{"formula": "loss of one I atom from adsorbed CH3I to the Mo(321) surface, leaving CH3* and I*", "xc": "harmonic transition-state theory on optB88-vdW//rev-vdW-DF2", "remark": "the same calculation in rev-vdW-DF2 missed its lab check on barriers", "log10(kf/s⁻¹) at 200 °C": 12.0, "log10(kf/s⁻¹) at 300 °C": 12.1, "log10(kf/s⁻¹) at 400 °C": 12.1, "log10 of the reverse rate constant in s⁻¹ at 300 °C, per site at unit coverages": -8.3, "log10 of the fraction of gas-phase collisions with the surface that lead to reaction at 300 °C": 0.0}
{"formula": "gallium(III) arsenide", "case": "Sn_Ga defect, charge state +1, free-carrier scattering neglected, defect concentration 1 × 10²⁰ cm⁻³", "xc": "r2SCAN + T-matrix and Boltzmann transport", "remark": "this method missed its lab check on dopants that give free carriers; the defect's scattering is probably a little low", "mean phonon-defect scattering rate at 0.5 THz (force-constant perturbation only) [ns⁻¹]": 0.0013, "mean phonon-defect scattering rate at 1 THz (force-constant perturbation only) [ns⁻¹]": 0.029, "mean phonon-defect scattering rate at 1.5 THz (force-constant perturbation only) [ns⁻¹]": 0.24, "mean phonon-defect scattering rate at 2 THz (force-constant perturbation only) [ns⁻¹]": 2.3, "mean phonon-defect scattering rate at 3 THz (force-constant perturbation only) [ns⁻¹]": 4.5, "mean phonon-defect scattering rate at 4 THz (force-constant perturbation only) [ns⁻¹]": 0.23}
{"formula": "NiAs-type PtBi", "sg": "P63/mmc", "case": "r2SCAN structure", "xc": "PBEsol + Boltzmann transport with a constant mean free path", "remark": "not checked against measurements", "three-axis average of the transverse orbital MR at a field-mean free path product of 100 T nm [%]": 1.2, "three-axis average of the transverse orbital MR at a field-mean free path product of 1000 T nm [%]": 27, "orbital magnetoresistance with field parallel to current (average of three axes, B times mean free path = 100 T nm) [%]": 0.55, "orbital magnetoresistance with field parallel to current (average of three axes, B times mean free path = 1000 T nm) [%]": 12}
{"formula": "4H-silicon carbide", "case": "W_C defect, at the 2b Wyckoff position with 4 Si nearest neighbours, average distance 1.88 Å", "xc": "HSE06", "emission FWHM at 300 K for hole capture in charge state 0 [eV]": 0.35}